First-principles data

reaction MoH2Cp2* → MoH2(Cp)* + (Cp)* on Si-terminated tetragonal MoSi2(112) precovered with 4.8 CH3 per nm², 1.65 nm² cell; r²SCAN+rVV10//rev-vdW-DF2 (remark: the same calculation in rev-vdW-DF2 missed its lab check on clean surfaces' barriers; the surface itself rearranges; the layer rearranges into a higher form than its reference, and a lower one may exist; DFT didn't follow the whole path; it binds differently on the clean surface; the clean surface's value is doubtful); transition-state destabilization relative to the clean surface, both energies referenced to the gas (positive = less stable) 2.48 eV
CH$_3$OH* decomposition to CH$_3$O* and H* on the (321) face of molybdenum carrying 1.8 acetylacetonate groups per square nanometer, 1.67 nm² cell, acac: acetylacetonate; RPBE//rev-vdW-DF2 (remark: the layer has a lower arrangement that the search missed; the clean surface's cell may differ in width); transition-state destabilization relative to the clean surface, both energies referenced to the gas (positive = less stable) 0.63 eV
decomposition of Co(CH$_2$CHCH$_2$)(CO)$_3$* to Co(CH$_2$CHCH)(CO)$_3$* + H* over Co/Si-terminated CoSi(100) in the presence of coadsorbed CH$_2$CHCH$_2$ (2.6 nm⁻²), 1.56 nm² cell; RPBE//rev-vdW-DF2; transition-state destabilization relative to the clean surface, both energies referenced to the gas (positive = less stable) 1.42 eV
the reaction TiCpCl3* → Ti(cyclo[CCHCHCHCH])Cl3* + H* on Si-terminated C54-TiSi2(111) precovered with 17.6 Ti per nm², 1.36 nm² cell; optB88-vdW//rev-vdW-DF2 (remark: the same calculation in rev-vdW-DF2 missed its lab check on clean surfaces' barriers; only an estimate, as no saddle converged; it binds differently on the clean surface; further bonds break past the saddle); transition-state destabilization relative to the clean surface, both energies referenced to the gas (positive = less stable) -4.41 eV
reaction Rh(C2H4)2(acac)* → Rh(C2H4)(acac)* + C2H4* on Rh(111) precovered with 1.3 acac per nm², 1.57 nm² cell, acac: acetylacetonate; r²SCAN+rVV10//rev-vdW-DF2 (remark: the same calculation in rev-vdW-DF2 missed its lab check on clean surfaces' barriers; DFT didn't follow the whole path; the slab's lower magnetic state isn't used; the clean surface's value is doubtful; it binds differently on the clean surface); transition-state destabilization relative to the clean surface, both energies referenced to the gas (positive = less stable) 0.43 eV
Al(CH$_3$)$_2$Cl* ⟶ Al(CH$_3$)Cl* + CH$_3$* on Al-terminated θ-CuAl$_2$(001) with an hfac areal density of 2.2 per nm², 1.83 nm² cell, hfac: hexafluoroacetylacetonate; rev-vdW-DF2 (remark: this method missed its lab check on clean surfaces' barriers; the layer has a lower arrangement that the search missed; counts from the reactant's rearranged layer; the top may be too high, as its layer is in a higher form than the reactant's; the search may have missed a lower arrangement of the layer; it binds differently on the clean surface; the clean surface's cell may differ in width); transition-state destabilization relative to the clean surface, both energies referenced to the gas (positive = less stable) 0.65 eV
Ir(CH$_2$CHCH$_2$)(CO)$_3$* → Ir(CH$_2$CHCH)(CO)$_3$* + H* on Ir(211) precovered with 2.2 CH$_2$CHCH$_2$/nm², 1.82 nm² cell; rev-vdW-DF2 (remark: this method missed its lab check on clean surfaces' barriers; it binds differently on the clean surface); transition-state destabilization relative to the clean surface, both energies referenced to the gas (positive = less stable) 0.24 eV
splitting of adsorbed HCN into adsorbed CN and one hydrogen adatom on Si-terminated Mo$_3$Si(110) with silicon predeposited at an areal density of 17.7 atoms/nm², 1.35 nm² cell; r²SCAN+rVV10//rev-vdW-DF2 (remark: the same calculation in rev-vdW-DF2 missed its lab check on clean surfaces' barriers; the surface itself rearranges; the search may have missed a lower arrangement of the layer; the clean surface was searched harder than the layer; the saddle is mainly another motion than the bond's breaking); transition-state destabilization relative to the clean surface, both energies referenced to the gas (positive = less stable) 0.41 eV